Simulation summary

Q: What does a thermal average over PBEsol's bands (fitted to HSE06's, with spin-orbit coupling) give for Al2GaLiAs2Se2 [P-4m2] (carriers: holes)?
A: The valence-band conductivity effective mass based on HSE06 bands is 0.723 m₀.